Within GGA-PBEsol, the neutral F interstitial in rutile ruthenium(IV) oxide (24-atom cell, O-rich) is found to have a formation energy of 1.81 eV.
A neutral B vacancy in RuB2 in Pmmn (24-atom cell, B-rich) was studied in revTPSS (remark: doubtful: it includes the strain energy of another functional's geometry), where its formation energy equals 1.41 eV.
A neutral O vacancy (site 2 of 8) in Mg2GaAl3O8 in Cm (28-atom cell, from the pure elements) was studied in PBEsol+D3 (remark: doubtful: it includes the strain energy of another functional's geometry), where its formation energy equals 4.22 eV.
Within GGA-PBE, a neutral vacant C site in MgPbC2N4 in C2/m (32-atom cell, from the pure elements) is found to have a formation energy of 2.27 eV.